Simulation summary

VPd3Au12 intermetallic (P4/mmm) by r²SCAN -> V 3d partial density of states at the Fermi level per eV per V atom 2.02, Pd 4d partial density of states at the Fermi level per eV per Pd atom 0.16, Au 5d partial density of states at the Fermi level per eV per Au atom 0.17
BaCuUS4 (P21/m) by r²SCAN -> Ba 5d partial density of states at the Fermi level per eV per Ba atom 0.009, Cu 3d partial density of states at the Fermi level per eV per Cu atom 0.078, U 6d partial density of states at the Fermi level per eV per U atom 0.011, U 5f partial density of states at the Fermi level per eV per U atom 0.48, S 3p partial density of states at the Fermi level per eV per S atom 0.071
LaNi2Zn (R-3m) by r²SCAN -> B_0 87 GPa
Rb3Bi(PO4)2 (P-3m1) by r2SCAN shifted to the HSE06 gap -> n_⊥c (λ = 589 nm) 1.71, RI at 589 nm (along c) 1.73
lead iron fluoride Pb3Fe2F12 (P-1) by r2SCAN+U -> atomic volume 14 Å³ per atom
Cu2Cr3NbS8 (Pmna) by r²SCAN -> magnetic moment 0.0 μB per atom
PuSe2IBr (P-1) by r2SCAN+rVV10 -> closest Se–Se contact distance 2.31 Å, nearest-neighbour Pu–Br distance 2.87 Å, nearest-neighbour Pu–I distance 3.11 Å
cesium nickel scandium sulfide CsNiScS3 (P2_1/m) by r2SCAN+rVV10 -> number of 5p electrons per cesium atom in filled states 6.0, cesium 5p band centre (filled states only, Fermi level at zero) -8.43 eV, number of 3d electrons per nickel atom in filled states 8.6, nickel 3d band centre (filled states only, Fermi level at zero) -2.47 eV, number of 3d electrons per scandium atom in filled states 1.6, number of 3p electrons per sulfur atom in filled states 4.9
MgNiP2O7 (P-1) by r2SCAN+U -> average QTAIM atomic volume of Mg 5.2 Å³, average QTAIM atomic volume of Ni 9.9 Å³, average QTAIM atomic volume of P 2.7 Å³, average QTAIM atomic volume of O 14.3 Å³
CaThGa3 intermetallic (Cmcm) by r²SCAN -> ⟨q_Bader⟩(Ca) 1.35 e, ⟨q_Bader⟩(Th) 1.58 e, ⟨q_Bader⟩(Ga) -0.98 e
LiTl2ZnCl5 (Cmc21) by r2SCAN+rVV10 -> convex hull distance ΔE_hull 29 meV per atom, cohesive energy 3.10 eV/atom, calculated density 4.80 g cm⁻³, formation enthalpy with spin-orbit coupling -1.442 eV/atom
hafnium vanadium boride HfV2B4 (Immm) by r²SCAN -> mean imaginary part of the interband dielectric function from 800 to 2500 nm 42
Ca2YRuO6 (P21/c) by r²SCAN -> electron effective mass in a direction tilted 9 degrees from the perpendicular to the ab plane 0.82 m_0, effective electron mass in the b direction 1.4 m_0, effective mass of electrons at an angle of 9° to the crystallographic a axis 1.6 m_0
ytterbium iridium oxide YbIrO3 (Cmcm) by HSE06 -> maximum magnitude of the atomic-sphere moment μ(Yb) 0.98 μB
lanthanum tin antimonide LaSnSb2 (C222_1) by r2SCAN+rVV10 -> number of 5s electrons per antimony atom in filled states 1.6, antimony 5s band centre (filled states only, Fermi level at zero) -9.21 eV, number of 5p electrons per antimony atom in filled states 3.3, antimony 5p band centre (filled states only, Fermi level at zero) -2.59 eV
Sr2Ir4ZnGa3 (P-4m2) by r²SCAN -> electronic density of states at the Fermi level N(E_F) 0.34 per eV per atom